Calculated properties

r²SCAN+rVV10 run on Si(110) slab with H atoms on the remaining surface sites, band of the Si-H stretch of SiH bonded to Ge (one mode per cell) at the reacting site after the step SiH3* → SiH* + H2(g) (at two bonded surface atoms (Ge-SiH3 and Ge-H)), 1.3 nm² per periodic cell (remark: the product may have lower forms) finished: bond length averaged over the stretching bonds = 1.523 Å, bond-projected interatomic force constant in Cartesian coordinates = 14.2 eV/Å²
PBEsol run on amorphous SiO₂ surface with 4.1 OH groups per nm², band of the N-C stretch of CH2 bonded to C and N (mixed with the N-C stretch of CH3 bonded to N; skeletal bend at Hf bonded to two N and two O; 2 modes per cell) at the reacting site after the step O-H* + O-Hf(NEtMe)3* → (O)2Hf(NEtMe)2* + HNEtMe (earlier: Hf(NEtMe)4 binds at O-H and loses NEtMe as HNEtMe), 1.5 nm² per periodic cell (remark: one small patch, and a learned potential made the glass; the product may have lower forms) finished: bond length averaged over the stretching bonds = 1.454 Å
rev-vdW-DF2 run on (0001) face of beta-Si₃N₄ carrying 6.0 NH₂ sites and 6.0 NH sites per nm², band of the symmetric N-H stretch of hydrogen-bonded NH2 bonded to Si (one mode per cell) at the reacting site after the step N-H* + MoF6 → N-MoF5* + HF, 1.5 nm² per periodic cell (remark: the product may have lower forms) finished: bond length averaged over the stretching bonds = 1.023 Å